Calculated properties

Within DFT-r2SCAN, the (100) surface of Au3Sn2Bi [P21/m] (14.4 Å film) (remark: doubtful) is found to have a density of states within about 0.2 eV of the Fermi level of 0.416 states/eV per atom.
A (010) slab of In2GaP2Sb [Cm] (t_film = 4.2 Å) was studied in r²SCAN+SOC (remark: doubtful: it includes the strain energy of another functional's geometry), where its surface energy equals 0.47 J/m².
Within DFT (LDA), a (11-20) slab of BaIrIn2 [R3m] (t_film = 7.0 Å) (remark: doubtful: it includes the strain energy of another functional's geometry) is found to have a surface energy of 0.93 J/m².
A neutral vacant Ge site in CuIrGeS4 [Imma] (pure-element reservoirs, 28-atom supercell) was studied in DFT-HSE06 (remark: doubtful: it includes the strain energy of another functional's geometry), where its formation energy equals 5.01 eV.
A 2D slab of RuSe2 [C2/m] (number of layers: 2) was studied in r²SCAN+D3(BJ), where its cleavage energy equals 0.48 J/m².
Within DFT-r2SCAN, Mn substituting for Sc in YSc2Pt9 [P4/mmm] (1 in 4) is found to have a lattice constant a of 4.014 Å, a lattice constant c of 12.00 Å, a mean distance from the doped site to its 12 nearest neighbours of 2.799 Å and a change in volume per atom of -0.684 %.
A (11-20) slab of TiSiC2 [P3m1] (t_film = 8.1 Å) was studied in DFT-HSE06, where its electron affinity equals 2.92 eV.
Within DFT-r2SCAN, a Ga-for-Sn substitution in Pd6SnTe2 [Cm] (1/4 substitution) is found to have a lattice constant a of 5.713 Å, a lattice constant b of 5.713 Å, a lattice constant c of 10.77 Å, a mean distance from the doped site to its 12 nearest neighbours of 2.789 Å and a change in volume per atom of -0.840 %.
Sr2Ca2SbBiO [I4mm] was studied in DFT-PBEsol, where its volume equals 27.4 Å³ per atom.
Ti3TaW4 [Cmm2] was studied in DFT-HSE06, where its density of states within about 0.2 eV of the Fermi level equals 0.891 states/eV per atom.
Within r²SCAN+D3(BJ), a S-for-Br substitution in TaCl3Br [Immm] (1/8 substitution) is found to have a net spin moment of the cell of 1 μB and a largest spin moment on one atom of 0.281 μB.
A 2D slab of TiSn2S6 [R-3] (number of layers: 2) was studied in DFT (LDA) (remark: doubtful: the cells may differ in a second way, such as a distortion that only some of them made, so their differences needn't come from the stated change), where its electron affinity equals 6.44 eV.
A Hf-for-Ta substitution in Ti2TaSi6 [C222] (1/4 substitution) was studied in r²SCAN+SOC, where its density of states within about 0.4 eV of the Fermi level equals 0.316 states/eV per atom.
Within PET-MAD-S 1.6 (machine-learned potential), Li2SrCaMg2Si2N6 [C2] is found to have a shear modulus (Hill average) of 73.92 GPa, a Young's modulus (Hill average) of 180.0 GPa, a highest zone-centre vibration of the computed cell of 918.3 cm⁻¹, an energy of mixing from LiCaMgSiN3 and LiSrMgSiN3 in the C2/m structure of 2.222 meV/atom, a Poisson's ratio (Hill average) of 0.217 and a longitudinal speed of sound in a polycrystal of 7.910 km/s.
A neutral vacant Te site (4-fold site) in V4AgTe8 [I-4m2] (pure-element reservoirs, 26-atom supercell) was studied in DFT-r2SCAN, where its formation energy equals 1.54 eV.
Within PET-OMat-S (machine-learned potential), Ta6Ir5Ru3Al2 [I4mm] (remark: doubtful: the cell and its end members may not have kept one structure) is found to have an energy of mixing from Ta3Ru4Al and Ta3Ir4Al in the P4/mmm structure of 23.11 meV/atom.